Simulation summary

gas-phase reaction AlH2(Me-amd) → AlH(CH3NC(CH2)NCH3) + H2, Me-amd: N,N'-dimethylacetamidinate / ωB97M(2)//PBE0-D3(BJ) (remark: the same calculation in ωB97M-V missed its lab check on main-group barriers) / ΔH‡_298 (single step) 215.7 kJ mol⁻¹